Simulation summary

Within PET-OMat-S (machine-learned potential), WTa(100) surface in Cmmm, #65 (4.8 Å slab) is found to have a surface energy of 3.19 J/m2.

Within PBEsol, VLaN2F2(110) surface in Imma, #74 (10.7 Å slab) is found to have a surface energy of 0.60 J/m2.